compound; space group; system; method; remark; result
A15 AlV3; -; point defect Fe(Al), sublattice concentration 1/8; GGA-PBEsol; -; "density of states within about 0.4 eV of the Fermi energy 1.342 states/eV per atom; M_tot per cell 0.000 μB; maximum atom-resolved spin moment 0.000 μB"
CoGe4HfPd5; Amm2, #38; -; r²SCAN; -; density of states within about 0.4 eV of the Fermi energy 0.426 states/eV per atom
AuCu7Sn8; P2/m, #10; point defect In(Sn) (site 3 of 3), sublattice concentration 1/16; r²SCAN; -; density of states within about 0.4 eV of the Fermi energy 0.309 states/eV per atom
Al6Ga2Ru; P31m, #157; -; HSE; -; density of states within about 0.4 eV of the Fermi energy 0.210 states/eV per atom
CCrHfN; P3m1, #156; point defect V(Hf)^{0} (next to 6 N), 48-atom supercell; r²SCAN; doubtful; "density of states within about 0.4 eV of the Fermi energy 0.335 states/eV per atom; spin polarization near EF 73.02 %; M_tot per cell 30.21 μB"
CoCuFeGe2; P2/c, #13; -; HSE; -; density of states within about 0.4 eV of the Fermi energy 0.289 states/eV per atom
CoTa2; I4/mcm, #140; point defect As(Co), sublattice concentration 1/8; GGA-PBEsol; -; density of states within about 0.4 eV of the Fermi energy 0.908 states/eV per atom
Ba4GeZn3; Pmm2, #25; -; LDA; -; density of states within about 0.4 eV of the Fermi energy 0.856 states/eV per atom
Ga3PdPt4Sr2; P-4m2, #115; -; HSE; -; density of states within about 0.4 eV of the Fermi energy 0.357 states/eV per atom
Cu10InLa; Pmmm, #47; point defect V(Cu)^{0} (site 4 of 5), 24-atom supercell; HISS; -; density of states within about 0.4 eV of the Fermi energy 0.305 states/eV per atom
Ir7Ru; Fm-3m, #225; point defect Pt(Ir) (next to 12 Ir), sublattice concentration 1/28; r2SCAN+rVV10; -; density of states within about 0.4 eV of the Fermi energy 0.907 states/eV per atom
EuPt2Si2; Fmmm, #69; point defect Si(Pt)^{0}, 30-atom supercell; HISS; -; "density of states within about 0.4 eV of the Fermi energy 0.338 states/eV per atom; M_tot per cell 0.001 μB; maximum atom-resolved spin moment 6.923 μB"